{"formula": "NbRhSn", "sg": "F-43m", "xc": "DFT-r2SCAN", "elastic constant C11 [GPa]": 260, "elastic constant C12 [GPa]": 126, "elastic constant C44 [GPa]": 73.5}
{"formula": "Ba2Cu2O5", "sg": "Pna21, no. 33", "xc": "DFT-r2SCAN", "elastic constant C11 [GPa]": 46.6, "elastic constant C12 [GPa]": 22.8, "elastic constant C13 [GPa]": 49.6, "elastic constant C22 [GPa]": 65.6, "elastic constant C23 [GPa]": 43.4, "elastic constant C33 [GPa]": 126}
{"formula": "CdZnTe2", "sg": "Cm, no. 8", "xc": "r2SCAN+rVV10 and r2SCAN", "elastic constant C11 [GPa]": 75.0, "elastic constant C12 [GPa]": 30.4, "elastic constant C13 [GPa]": 36.4, "elastic constant C22 [GPa]": 70.3, "elastic constant C23 [GPa]": 35.7, "elastic constant C33 [GPa]": 69.4}
{"formula": "ReTeS", "sg": "F-43m, no. 216", "xc": "DFT-r2SCAN", "elastic constant C11 [GPa]": 134, "elastic constant C12 [GPa]": 53.2, "elastic constant C44 [GPa]": 54.7}
{"formula": "SrCaSeS", "sg": "R3m, no. 160", "xc": "r2SCAN+rVV10 and r2SCAN", "elastic constant C11 [GPa]": 98.9, "elastic constant C12 [GPa]": 27.7, "elastic constant C13 [GPa]": 35.2, "elastic constant C33 [GPa]": 92.8, "elastic constant C44 [GPa]": 44.7, "elastic constant C14 [GPa]": 11.0}
{"formula": "CdAl4P4Se", "sg": "R3m", "xc": "DFT-r2SCAN", "elastic constant C11 [GPa]": 144, "elastic constant C12 [GPa]": 51.3, "elastic constant C13 [GPa]": 44.7, "elastic constant C33 [GPa]": 166, "elastic constant C44 [GPa]": 33.9, "elastic constant C14 [GPa]": -11.7}
{"formula": "Ga2TeSeS", "sg": "Cc, no. 9", "xc": "r2SCAN+rVV10 and r2SCAN", "elastic constant C44 [GPa]": 19.1, "elastic constant C55 [GPa]": 18.7, "elastic constant C66 [GPa]": 19.1, "elastic constant C15 [GPa]": -3.0, "elastic constant C25 [GPa]": 0.0, "elastic constant C35 [GPa]": -3.8}
{"formula": "Ag3PtF7", "sg": "Cm, no. 8", "xc": "DFT-r2SCAN", "elastic constant C46 [GPa]": -3.6}
{"formula": "Mn2VO9", "sg": "P21", "xc": "r2SCAN+U+rVV10 and HSE06", "elastic constant C11 [GPa]": 82.5, "elastic constant C12 [GPa]": 21.0, "elastic constant C13 [GPa]": 19.0, "elastic constant C22 [GPa]": 33.0, "elastic constant C23 [GPa]": 12.7, "elastic constant C33 [GPa]": 46.3}
{"formula": "BeZnSn2As4", "sg": "I-4, no. 82", "xc": "DFT-r2SCAN", "elastic constant C11 [GPa]": 102, "elastic constant C12 [GPa]": 47.3, "elastic constant C13 [GPa]": 46.0, "elastic constant C33 [GPa]": 105, "elastic constant C44 [GPa]": 51.5, "elastic constant C66 [GPa]": 52.6}
{"formula": "C8H4O4Sn", "sg": "C2, no. 5", "xc": "r2SCAN+rVV10 and r2SCAN", "elastic constant C44 [GPa]": 10.3, "elastic constant C55 [GPa]": 8.2, "elastic constant C66 [GPa]": 8.2, "elastic constant C15 [GPa]": 4.2, "elastic constant C25 [GPa]": -0.6, "elastic constant C35 [GPa]": -0.2}
{"formula": "Cu2ZnSiTe2Se2", "sg": "Fmm2", "xc": "DFT-r2SCAN", "elastic constant C44 [GPa]": 38.5, "elastic constant C55 [GPa]": 39.9, "elastic constant C66 [GPa]": 18.6}
{"formula": "NH3", "sg": "P213", "xc": "r2SCAN+rVV10 and r2SCAN", "elastic constant C11 [GPa]": 15.7, "elastic constant C12 [GPa]": 6.8, "elastic constant C44 [GPa]": 9.7}
{"formula": "Mg4MnSe5", "sg": "Cm, no. 8", "xc": "r2SCAN+rVV10 and HSE06", "elastic constant C11 [GPa]": 83.3, "elastic constant C12 [GPa]": 33.2, "elastic constant C13 [GPa]": 39.0, "elastic constant C22 [GPa]": 79.1, "elastic constant C23 [GPa]": 42.7, "elastic constant C33 [GPa]": 73.5}
{"formula": "CdBeSe2", "sg": "Cm, no. 8", "xc": "DFT-r2SCAN", "elastic constant C46 [GPa]": 7.3}
{"formula": "AgB3O5", "sg": "Pna21, no. 33", "xc": "DFT-r2SCAN", "elastic constant C11 [GPa]": 169, "elastic constant C12 [GPa]": 113, "elastic constant C13 [GPa]": 97.2, "elastic constant C22 [GPa]": 287, "elastic constant C23 [GPa]": 87.2, "elastic constant C33 [GPa]": 165}
{"formula": "Y3MnGaS7", "sg": "P63, no. 173", "xc": "r2SCAN and HSE06", "elastic constant C11 [GPa]": 112, "elastic constant C12 [GPa]": 33.9, "elastic constant C13 [GPa]": 42.3, "elastic constant C33 [GPa]": 101, "elastic constant C44 [GPa]": 42.0}
{"formula": "Ba3Sr3Sb4As2", "sg": "P-62m, no. 189", "xc": "r2SCAN+rVV10 and r2SCAN", "elastic constant C11 [GPa]": 59.5, "elastic constant C12 [GPa]": 28.3, "elastic constant C13 [GPa]": 21.6, "elastic constant C33 [GPa]": 58.6, "elastic constant C44 [GPa]": 23.1}
{"formula": "RbCd(CO3)F", "sg": "P-6c2, no. 188", "xc": "DFT-r2SCAN", "elastic constant C11 [GPa]": 73.9, "elastic constant C12 [GPa]": 33.8, "elastic constant C13 [GPa]": 31.8, "elastic constant C33 [GPa]": 95.0, "elastic constant C44 [GPa]": 14.8}
{"formula": "LaY3O6", "sg": "C2, no. 5", "xc": "DFT-r2SCAN", "elastic constant C44 [GPa]": 64.3, "elastic constant C55 [GPa]": 47.7, "elastic constant C66 [GPa]": 65.3, "elastic constant C15 [GPa]": 1.6, "elastic constant C25 [GPa]": 0.9, "elastic constant C35 [GPa]": 1.4}
{"formula": "KCu2NbS4", "sg": "Ama2, no. 40", "xc": "DFT-r2SCAN", "elastic constant C44 [GPa]": 5.9, "elastic constant C55 [GPa]": 8.0, "elastic constant C66 [GPa]": 7.4}
{"formula": "BaAu2F8", "sg": "I-4, no. 82", "xc": "DFT-r2SCAN", "elastic constant C16 [GPa]": -5.0}
{"formula": "TaRuSb", "sg": "F-43m", "xc": "DFT-r2SCAN", "elastic constant C11 [GPa]": 294, "elastic constant C12 [GPa]": 141, "elastic constant C44 [GPa]": 79.1}
{"formula": "MgMn2Si4O12", "sg": "C2, no. 5", "xc": "r2SCAN+U and HSE06", "elastic constant C11 [GPa]": 234, "elastic constant C12 [GPa]": 97.8, "elastic constant C13 [GPa]": 82.8, "elastic constant C22 [GPa]": 213, "elastic constant C23 [GPa]": 81.5, "elastic constant C33 [GPa]": 275}
{"formula": "CdS", "sg": "P63mc, no. 186", "xc": "r2SCAN+rVV10 and r2SCAN", "elastic constant C11 [GPa]": 86.1, "elastic constant C12 [GPa]": 56.1, "elastic constant C13 [GPa]": 47.3, "elastic constant C33 [GPa]": 95.4, "elastic constant C44 [GPa]": 13.8}
{"formula": "Ge3SiO8", "sg": "P3221, no. 154", "xc": "DFT-r2SCAN", "elastic constant C11 [GPa]": 67.5, "elastic constant C12 [GPa]": 22.4, "elastic constant C13 [GPa]": 25.1, "elastic constant C33 [GPa]": 112, "elastic constant C44 [GPa]": 39.9, "elastic constant C14 [GPa]": -2.8}
{"formula": "BeCdSn2As4", "sg": "I-42m, no. 121", "xc": "r2SCAN+rVV10 and r2SCAN", "elastic constant C11 [GPa]": 99.5, "elastic constant C12 [GPa]": 48.3, "elastic constant C13 [GPa]": 49.2, "elastic constant C33 [GPa]": 90.5, "elastic constant C44 [GPa]": 45.8, "elastic constant C66 [GPa]": 46.3}
{"formula": "BaMnF5", "sg": "P212121", "xc": "r2SCAN+U and HSE06", "elastic constant C11 [GPa]": 49.6, "elastic constant C12 [GPa]": 38.4, "elastic constant C13 [GPa]": 28.5, "elastic constant C22 [GPa]": 71.5, "elastic constant C23 [GPa]": 40.7, "elastic constant C33 [GPa]": 116}
{"formula": "Zn3In2Se6", "sg": "R3, no. 146", "xc": "r2SCAN+rVV10 and r2SCAN", "elastic constant C11 [GPa]": 80.2, "elastic constant C12 [GPa]": 35.9, "elastic constant C13 [GPa]": 22.8, "elastic constant C33 [GPa]": 94.3, "elastic constant C44 [GPa]": 18.0, "elastic constant C14 [GPa]": 0.0}
{"formula": "NiGeTaO6", "sg": "P42nm", "xc": "r2SCAN+U and HSE06", "elastic constant C11 [GPa]": 263, "elastic constant C12 [GPa]": 167, "elastic constant C13 [GPa]": 160, "elastic constant C33 [GPa]": 410, "elastic constant C44 [GPa]": 106, "elastic constant C66 [GPa]": 183}
{"formula": "ZnMnAl4Se8", "sg": "P-4, no. 81", "xc": "r2SCAN+rVV10 and HSE06", "elastic constant C11 [GPa]": 63.4, "elastic constant C12 [GPa]": 30.4, "elastic constant C13 [GPa]": 36.8, "elastic constant C33 [GPa]": 67.0, "elastic constant C44 [GPa]": 36.1, "elastic constant C66 [GPa]": 32.3}
{"formula": "CuCdGaS3", "sg": "Cm, no. 8", "xc": "DFT-r2SCAN", "elastic constant C11 [GPa]": 125, "elastic constant C12 [GPa]": 43.7, "elastic constant C13 [GPa]": 57.3, "elastic constant C22 [GPa]": 117, "elastic constant C23 [GPa]": 56.7, "elastic constant C33 [GPa]": 114}